crystal	system	theory	remark	result
CHCHC(O)CHCHCCH on Mo(110)	-	optB88-vdW//rev-vdW-DF2	the same calculation in rev-vdW-DF2 missed its lab check	formation energy E_f with respect to gaseous CH4, H2O and H2 4.55 eV
interstitial H near the interface of Si3N4 on Si(001)	7.2 Å into the Si from interface 1, bonded to 2 Si at charge +1, bonded to 1 Si at charge -1, Fermi level at the VBM of Si, against H2 molecules	DFT (r2SCAN)	one site in one model; not checked against measurements	ΔE_f, charge state +1 0.99 eV; ΔE_f, charge state 0 1.61 eV; ΔE_f, charge state -1 2.11 eV
Si(CH3)2(OC(CH3)(CHC(CH3)(O))) adsorbed on Ru(0001)	-	r2SCAN+rVV10//rev-vdW-DF2	the same calculation in rev-vdW-DF2 missed its lab check	formation energy ΔE_f with respect to gaseous CH4, H2O, SiH4 and H2 2.66 eV
F occupying the oxygen site in amorphous 2:1:3 In-Ga-Zn oxide	O site, original bond lengths Ga–O 1.86 Å, Zn–O 1.99 and 2.07 Å, In–O 2.24 Å, E_F at the CBM, referenced to ½F2 and ½O2	DD-PBE0	a learned potential made the glass; not checked against measurements; one site in one model	ΔE_f (charge +1) 0.15 eV; ΔE_f (charge -1) 0.68 eV
CCHCHC(O)CHC adsorbed on Rh(111)	-	r2SCAN+rVV10//rev-vdW-DF2	the same calculation in rev-vdW-DF2 missed its lab check; the slab's lower magnetic state isn't used	formation energy E_f with respect to gaseous CH4, H2O and H2 7.26 eV
CH3CH2CHC adsorbed on Al/Rh-terminated RhAl(110)	-	RPBE//rev-vdW-DF2	the same calculation in rev-vdW-DF2 missed its lab check	formation energy ΔE_f with respect to gaseous CH4 and H2 4.71 eV
CH2NH2 on Ru/Si-terminated RuSi(110) (CsCl prototype)	-	RPBE//rev-vdW-DF2	the same calculation in rev-vdW-DF2 missed its lab check	formation energy E_f with respect to gaseous CH4, NH3 and H2 1.52 eV
Al(CH3)2Cl2 on the Al/Ni-terminated (110) surface of NiAl	-	optB88-vdW//rev-vdW-DF2	the same calculation in rev-vdW-DF2 missed its lab check	reaction energy to form it from solid aluminum and gaseous CH4, HCl and H2 -2.42 eV